Calculated properties

1. beta-Ga₂O₃, H–vacancy defect pair (Hᵢ–V_O), O sublattice position coordinated by 3 Ga atoms, mean separation 1.91 Å, total spin magnetization 0 μB (charge state +3), 1 μB (charge state +2), metastable state of the +3 defect: r2SCAN (remark: it has rearranged away from the named sites; one charge is never the lowest (negative U); the pair isn't bound at some charges; one vibration describes it poorly; from an extrapolated curve; such barriers missed their lab check, and real ones can be far lower) classical electron-capture energy barrier from the crossing of the configuration-coordinate curves, initial charge +3 0.00 eV, non-radiative electron-capture barrier by Marcus theory, starting from charge state +3 0.00 eV
2. diamond cubic Si, Se–Se defect pair (Se_Si–Se_Si), net magnetization 0 μB (q = +2), 1 μB (q = +1): r2SCAN (remark: from an extrapolated curve; such barriers missed their lab check, and real ones can be far lower) classical electron-capture energy barrier from the crossing of the configuration-coordinate curves, initial charge +2 2.26 eV
3. monoclinic HfO₂, substitutional As impurity at the O site (As_O), 3-fold Hf-coordinated O site, mean distance 2.08 Å, total magnetic moment 1 μB for q = 0 and 0 μB for q = -1: HISS (remark: one charge is never the lowest (negative U); such barriers missed their lab check, and real ones can be far lower) classical electron-capture energy barrier from the crossing of the configuration-coordinate curves, initial charge 0 0.56 eV, non-radiative electron-capture barrier by Marcus theory, starting from charge state 0 0.57 eV
4. β-Si3N4 (P63/m), Re on Si's site, net spin 0 μB at charge -1 and 1 μB at charge -2, in a metastable form at charge -2: r2SCAN (remark: one charge is never the lowest (negative U); the carrier changes its orbital on the way; from an extrapolated curve; such barriers missed their lab check, and real ones can be far lower) classical electron-capture energy barrier from the crossing of the configuration-coordinate curves, initial charge -1 0.01 eV
5. InGaZnO₄ (P2/m), vacancy–N defect pair (V_O–N_O), in the cation-ordered cell, at one O site with 2 Ga and 2 Zn nearest neighbours (average bond 2.03 Å) and another O site with 3 In and 1 Zn nearest neighbours (average bond 2.12 Å), spin moment 0 μB for charge +3 and 1 μB for charge +2: HSE06 (remark: one charge is never the lowest (negative U); a lower electronic state was found; the pair isn't bound at some charges; an unsure charge correction; one vibration describes it poorly; such barriers missed their lab check, and real ones can be far lower) ΔE_b for hole capture, q = +2 (classical, from potential energy curves along the configuration coordinate) 1.04 eV
6. alpha-quartz SiO2 (P3221), S on O's site next to a vacancy of O, net spin 1 μB at charge +1 and 0 μB at charge 0, in a metastable form at charge 0: HISS (remark: one charge is never the lowest (negative U); such barriers missed their lab check, and real ones can be far lower) classical electron-capture energy barrier from the crossing of the configuration-coordinate curves, initial charge +1 0.52 eV, non-radiative electron-capture barrier by Marcus theory, starting from charge state +1 0.50 eV
7. wurtzite GaN (P63mc), interstitial Ni, net spin 1 μB at charge +1 and 0 μB at charge 0: r2SCAN (remark: such barriers missed their lab check, and real ones can be far lower) classical electron-capture energy barrier from the crossing of the configuration-coordinate curves, initial charge +1 0.07 eV, non-radiative electron-capture barrier by Marcus theory, starting from charge state +1 0.02 eV, Marcus barrier for valence-band hole capture by the 0 charge state 0.24 eV
8. 4H-SiC, substitutional Ni impurity at the Si site (Ni_Si), at the h site of Si, total magnetic moment 3 μ_B for q = -1 and 2 μ_B for q = -2: HISS (remark: from an extrapolated curve; such barriers missed their lab check, and real ones can be far lower) classical electron-capture energy barrier from the crossing of the configuration-coordinate curves, initial charge -1 0.69 eV
9. monoclinic ZrO2 (P21/c), Re on Zr's site, net spin 2 μB at charge -1 and 1 μB at charge -2, in a metastable form at charge -2: HISS (remark: one charge is never the lowest (negative U); a lower electronic state was found; such barriers missed their lab check, and real ones can be far lower) classical electron-capture energy barrier from the crossing of the configuration-coordinate curves, initial charge -1 0.15 eV, non-radiative electron-capture barrier by Marcus theory, starting from charge state -1 0.15 eV